formula & functional & remark & result \\
\hline
melt-quenched amorphous In₀.₉₁Si₀.₀₉O₁.₅₄ & r2SCAN with HSE06's shift & a learned potential made the glass & refractive index n at λ = 633 nm 2.093 \\
melt-quenched amorphous InGaOx (In:Ga = 80:20) & r2SCAN+rVV10 & a learned potential made the glass & density (d) 6.621 g/cc; tensile modulus 106 GPa; avg. CN of cations 5.45; mean bond length ⟨d⟩ 2.117 Å; E_form -1.82 eV atom⁻¹ \\
amorphous B57P24Ca19 oxide & r2SCAN+rVV10 & a learned potential made the glass & density (d) 2.482 g/cc; tensile modulus 52.8 GPa; avg. CN of cations 4.08; mean bond length ⟨d⟩ 1.745 Å; E_form -2.67 eV atom⁻¹ \\
amorphous Sb23Se48S29 & r2SCAN meta-GGA & a learned potential made the glass & static dielectric constant 16.1 \\
melt-quenched amorphous La₀.₅₇Ti₀.₂₈Al₀.₁₅O₁.₆₄ & r2SCAN with HSE06's shift & a learned potential made the glass & theoretical band gap energy by the Tauc method 4.79 eV; refractive index n at λ = 633 nm 2.062 \\
melt-quenched amorphous Al₀.₈₇Si₀.₁₃O₁.₅₇ & r2SCAN with HSE06's shift & a learned potential made the glass & theoretical band gap energy by the Tauc method 5.77 eV; refractive index n at λ = 633 nm 1.651 \\
amorphous Si65B17Mg12Al6 oxide & r2SCAN with HSE06's shift & a learned potential made the glass & theoretical band gap energy by the Tauc method 7.04 eV; refractive index n at λ = 633 nm 1.517 \\
melt-quenched amorphous Sn₀.₆₂Al₀.₂₅Ga₀.₀₈Zn₀.₀₅O₁.₇₈ & r2SCAN with HSE06's shift & a learned potential made the glass & refractive index n at λ = 633 nm 1.977 \\